First-principles data

the intermediate in the aqueous cleavage of the Al-P bond of Al(OH)2(H2O)-PH2 (a cluster model of AlP) by OH⁻, 3 further explicit waters, etchant at 1 mol/L, hydrolysis; at this point: with the bond broken and no new group other than water on the metal by ωB97M-V/SMD//B3LYP-D4 -> q_IAO(central Al) 1.54 e, IAO atomic charge on the departing P atom -0.64 e